Simulation summary

BEEF-vdW predicts that monoclinic nickel diphosphate(110) surface (space group C2/m, #12) (14.9 Å thick) (remark: not the ground state) has a largest local spin magnetic moment μ_spin of 1.656 μB.
HSE gives Cs2SrMnBr6 (space group P-3m1) a largest local spin magnetic moment μ_spin of 4.675 μB.
HISS predicts that a (11-20)-oriented slab of CrFrSe2 (approximately 8 Å thick, indexed in the unit cell of the ordered structure) has a largest local spin magnetic moment μ_spin of 3.288 μB.
GGA-PBEsol predicts that a (001)-oriented slab of HfO4V (thickness ≈ 10 Å, indexed as {110} in the underlying tetragonal cell, Se substituted for the outermost O) has a largest local spin magnetic moment μ_spin of 1.446 μB.
GGA-PBEsol gives trigonal Br6CrCs2Li (space group P-3m1, #164) a largest local spin magnetic moment μ_spin of 2.740 μB.
GGA-PBEsol predicts that a vanadium atom occupying a copper lattice site in copper(II) molybdate-III (1 in every 4 substituted) (remark: not the ground state) has a largest local spin magnetic moment μ_spin of 0.470 μB.
HSE gives BaSr2IrO6 (space group C2/m) a largest local spin magnetic moment μ_spin of 1.750 μB.
r2SCAN+rVV10 predicts that the (010) surface of CaMnF6 (space group C2/m) (14.3 Å film) has a largest local spin magnetic moment μ_spin of 2.562 μB.
r²SCAN predicts that a nanosheet of Bi2F8Ni has a largest local spin magnetic moment μ_spin of 1.751 μB.
GGA-PBEsol predicts that monoclinic CoC6N6H8O2 (space group C2/m, #12) has a largest local spin magnetic moment μ_spin of 2.543 μB.
LDA+U predicts that rhombohedral CuFeO3 (space group R-3, #148) (remark: not the ground state) has a largest local spin magnetic moment μ_spin of 3.502 μB.
LMBJ gives Si_{As} in tetragonal AsCs2PSr2 (space group P4mm, #99) (25% Si-doped) (remark: doubtful: differences from other cells or methods may come from unequal k-meshes, smearings or other settings) a largest local spin magnetic moment μ_spin of 0.173 μB.
optPBE-vdW gives ErH3O3 (space group P63/m) (remark: not the ground state) a largest local spin magnetic moment μ_spin of 2.880 μB.
AM05 predicts that TiMnO4 (space group I-4m2) has a largest local spin magnetic moment μ_spin of 2.688 μB.
r2SCAN+D3(BJ) predicts that monoclinic I6Mn2Pb (space group C2/m, #12) has a largest local spin magnetic moment μ_spin of 4.648 μB.
HLE16 predicts that the (010) surface of Ag2MnCr2S6 (space group C2/m) (10.2 Å film) has a largest local spin magnetic moment μ_spin of 4.011 μB.
r2SCAN+rVV10 gives orthorhombic vanadyl dibromide (space group Immm, #71) a largest local spin magnetic moment μ_spin of 0.905 μB.
AK13 predicts that a neutral Al-on-P antisite (site 3 of 7) in In5GaAlP7 (space group R3m) (42-atom cell) has a largest local spin magnetic moment μ_spin of 0.200 μB.
HSE12s predicts that α-FHoS has a largest local spin magnetic moment μ_spin of 3.961 μB.
r2SCAN+D3(BJ) predicts that orthorhombic NbO8TaV2 (space group Immm, #71) has a largest local spin magnetic moment μ_spin of 1.596 μB.
DD-RSH-CAM predicts that Vac_{K} (q = 0) in tetragonal F5K2NaOTi (space group I4mm, #107) (cell size N_atoms = 30) (remark: doubtful: the run may have ended in a false, metastable or unconverged electronic or spin state) has a largest local spin magnetic moment μ_spin of 0.530 μB.
MS1 predicts that BaSr2CrF8 (space group P-1) has a largest local spin magnetic moment μ_spin of 3.716 μB.
DD-r2SCANH predicts that a neutral S-on-Cu antisite in CsCuS (space group Cmcm) (36-atom cell) has a largest local spin magnetic moment μ_spin of 0.214 μB.
vdW-DF-C09 gives HfV2MoO6 (space group R3) (remark: doubtful) a largest local spin magnetic moment μ_spin of 1.716 μB.